Computed values

Calculations on thermal ALD of ZrSi2 on Si-terminated ZrSi2(021) (axes c < a < b) from ZrF4, then SiH4, then H2 (doses: 10 Pa for 2 s then 100 Pa for 10 s then 100 Pa for 10 s, with 5 s purges) with a mean-field microkinetic model on r2SCAN+rVV10//rev-vdW-DF2 (worse than guessing on published processes) (remark: this model missed its lab check; some by-products' volatility is assumed; no growth of ZrSi2, with solid ZrF4 favoured; that may be false, as this functional puts deposition too far uphill) yield a net Si growth per cycle (100 °C) of 0.028 atoms/nm² and a net Zr growth per cycle (100 °C) of 0.00 atoms/nm².

With a mean-field microkinetic model on optB88-vdW//rev-vdW-DF2 (worse than guessing on published processes), we obtain for thermal ALD of TiSi2 on Si/Ti-terminated C54-TiSi2(131) (axes a < b < c) from Ti(CH3)2Cp2, then SiHCl3, then H2 (doses: 10 Pa for 2 s then 100 Pa for 10 s then 100 Pa for 10 s, with 5 s purges) (remark: this model missed its lab check; the model has no sink for the precursor's carbon, so any that stays limits growth; some by-products' volatility is assumed; no growth of TiSi2, with solid C favoured; that may be false, as this functional puts deposition too far uphill) a net Si growth per cycle (100 °C) of -0.011 atoms/nm² and a net Ti growth per cycle (100 °C) of 0.00 atoms/nm².